{"compound": "ordered GaP0.5As0.5", "space_group": "P3m1", "system": "(11-20) surface, 3.9 Å thin film", "method": "PBE+D3(BJ)", "remark": "doubtful: it includes the strain energy of another functional's geometry", "specific surface energy [J/m^2]": 0.74}
{"compound": "InGaNAs", "space_group": "R3m", "system": "(11-20) surface, 7.4 Å film", "method": "PBE+D3(BJ)", "remark": "doubtful: it includes the strain energy of another functional's geometry", "specific surface energy [J/m^2]": 0.17}